{"compound": "bare (111)-oriented platinum surface", "system": "surface Pt atom (bonded to 3 Pt, and to 2 C and Al of the adsorbate; 1.8 Å above the adsorbate-free surface's top heavy atom) beside the adsorbed product of the step AlMe2* → AlMe* + Me* (earlier: AlMe3 monomer dissociates at its bond to Me), adsorbed at a surface density of 0.94 × 10¹⁴ per cm²", "method": "r2SCAN ΔSCF on r2SCAN+rVV10 geometries", "remark": "its lab check passed, but had no case like this; one Me had left the Al atom beforehand, which the equation doesn't show; the program warned about the relaxation's electronic state; the product may have lower forms", "core-level Pt 4f7/2 binding energy (from the Fermi level, calibrated to one measured line) [eV]": 71.63, "core-level Pt 4f7/2 binding-energy shift (relative to the substrate's own line) [eV]": 0.57, "initial-state part of the Pt 4f7/2 shift (relative to the substrate's own line) [eV]": -0.30, "final-state (screening) part of the Pt 4f7/2 shift (relative to the substrate's own line) [eV]": 0.87}